## amorphous InGaZnO4 of low density (5.53 g/cm³), O atom (bonded to 3 In at 2.06 to 2.18 Å), defect-free, quenched sample 3
LAK on r2SCAN geometries results
remark: such values missed their lab check; a learned potential made the glass
nuclear quadrupole coupling constant C_Q of ¹⁷O: 3.68 MHz